{"formula": "tungsten-doped α-Ga2O3 (R-3c), 6.25% Ga-site substitution, 2.6×10²¹ cm⁻³", "case": "periodic charge-neutral doping, pristine r2SCAN lattice constants, SOC not included", "xc": "LAK on r2SCAN geometries", "remark": "not checked against measurements", "atom-projected weight of W at the conduction band edge EC [%]": 2.4, "energy of the minority-spin conduction band edge relative to the majority-spin edge [eV]": 0.079}